| Crystal | System | Functional | r(Si–F) (newly formed bond, product) [Å] | r(N–P) (newly formed bond, product) [Å] |
|---|---|---|---|---|
| β-Si<sub>3</sub>N<sub>4</sub>(0001) (NH<sub>2</sub>: 6.0 nm⁻², NH: 6.0 nm⁻²) | etch step (*N)2SiF2 + PF5(g) → (*N)SiF3 + *N(PF4) (PF5 breaking the Si-N back bond; once the site has reacted with 1 HF; the site also has a dative bond to *NH2), 1.50 nm² cell | r2SCAN+rVV10 | 1.67 | 1.69 |